Q: What does r2SCAN meta-GGA give for NaLi2VS2Se2 (Cmm2)?
A: The average distance between Na and its 4 nearest neighbours is 2.857 Å.